r²SCAN+U gives Ca2La8Cr5Ti5O30 (P-1) a 5d orbital population per La atom (occupied states) of 1.1, a mean energy of the filled lanthanum 5d states measured from the valence band edge of -5.56 eV, a 4f orbital population per La atom (occupied states) of 0.2, a mean energy of the filled lanthanum 4f states measured from the valence band edge of -4.57 eV, a 3d orbital population per Cr atom (occupied states) of 4.1 and a mean energy of the filled chromium 3d states measured from the valence band edge of -4.24 eV.
r2SCAN meta-GGA predicts that Ag$_{4}$Zn$_{5}$Al$_{2}$ (P2/m) has an average Bader charge of Ag of -0.56 e, an average Bader charge of Zn of 0.15 e and an average Bader charge of Al of 0.76 e.
r2SCAN meta-GGA predicts that YRh$_{3}$Ga$_{2}$ (P6/mmm) has a ⟨V$_{Bader}$⟩(Y) of 16.0 Å³, a ⟨V$_{Bader}$⟩(Rh) of 19.7 Å³ and a ⟨V$_{Bader}$⟩(Ga) of 12.9 Å³.
r²SCAN+rVV10 gives C18H26N2O10P2 (P-1) a splitting of the top two valence bands of 0.00 eV.
r²SCAN+rVV10 shifted to the HSE06 gap gives C14H12Cl2CuN4S2 (P21) a calculated onset–gap separation (E$_{onset}$ − E$_{gap}$) of 0.38 eV, a direct absorption edge (α = 10 μm⁻¹) of 4.69 eV, an absorption coefficient at 589 nm from direct transitions of 0.00 per μm and a maximum theoretical PV efficiency for a 0.5-micrometer-thick absorber (direct absorption only) of 3.9 %.
HSE06 hybrid DFT gives Y$_{4}$Te$_{3}$Se$_{2}$S$_{2}$ (C2/m) a calculated E$_{g}$^dir of 2.13 eV, a calculated band gap in the presence of spin-orbit coupling of 1.99 eV and a calculated E$_{g}$^dir (with SOC) of 2.04 eV.
r²SCAN+rVV10 gives K2Tl3InI6 (C2/m) a volume of 42.2 Å3/atom.
r2SCAN meta-GGA predicts that MnFe$_{3}$Al$_{2}$ (Cmmm) has a compression modulus of 130 GPa.